Calculated properties

## Sn$_2$CdPtBa (Imm2, #44)
DFT (PBEsol) results
B$_0$: 65 GPa

## IrV$_4$ (C2/m, #12)
DFT (PBEsol) results
B$_0$: 244 GPa

## Mo$_5$WN$_3$ (P3m1, #156)
MACE-MPA-0 (machine-learned potential) results
B$_0$: 328 GPa

## Co4HfTiSi4 (Cmmm, No. 65)
DFT (PBEsol) results
B$_0$: 201 GPa

## Hf3NbAl2 (P-3m1)
DFT (PBEsol) results
B$_0$: 129 GPa

## Be$_2$GeSiAs$_4$ (I$\bar{4}$, #82)
SevenNet-l3i5 (machine-learned potential) results
B$_0$: 79 GPa

## Rh$_4$TiMg$_3$ (P4/mmm, #123)
PET-OMat-S (machine-learned potential) results
B$_0$: 133 GPa

## Au$_4$SrSb (F$\bar{4}$3m, #216)
PET-OMat-S (machine-learned potential) results
B$_0$: 81 GPa

## Y$_2$SiTe (P4/mmm, #123)
DFT-LDA results
B$_0$: 77 GPa

## Sr4CaO5 (I4/m)
DFT (PBEsol) results
B$_0$: 97 GPa

## HfSiP$_2$ (Pm, #6)
DFT (PBEsol) results
B$_0$: 130 GPa

## Pt$_3$Nb (P4/mmm, #123)
PET-OMAD-S (machine-learned potential) results
B$_0$: 255 GPa

## SnAgSc$_2$ (Fm$\bar{3}$m, #225)
DFT-LDA results
B$_0$: 95 GPa

## V2Cu3Pd3 (C222)
MACE-MPA-0 (machine-learned potential) results
remark: not the ground state
B$_0$: 152 GPa

## Al$_3$Ru$_6$TaZr$_2$ (Cmmm, #65)
DFT (PBEsol) results
B$_0$: 220 GPa

## CoMn$_3$ (Pm$\bar{3}$m, #221)
GAM results
remark: doubtful
B$_0$: 265 GPa

## Hg2Zn3S3Te2 (R3m)
PET-MAD-S 1.6 (machine-learned potential) results
B$_0$: 54 GPa

## Cd$_2$Au$_2$YMg (P$\bar{3}$m1, #164)
PET-OMAD-S (machine-learned potential) results
B$_0$: 80 GPa

## WTi2O6 (C2)
DFT (PBEsol) results
B$_0$: 71 GPa

## Al$_3$NiPtCoZr$_3$ (P$\bar{6}$, #174)
MACE-MPA-0 (machine-learned potential) results
B$_0$: 138 GPa

## YCuSe2 (C2/m)
r2SCAN meta-GGA results
B$_0$: 56 GPa

## Cs4Au2SbP (Amm2)
PET-OMat-S (machine-learned potential) results
B$_0$: 13 GPa

## ZrCu2Ni2Ga (Imm2)
DFT (PBEsol) results
B$_0$: 171 GPa

## PtCu$_2$Ni (P4/mmm, #123)
DFT (PBEsol) results
B$_0$: 212 GPa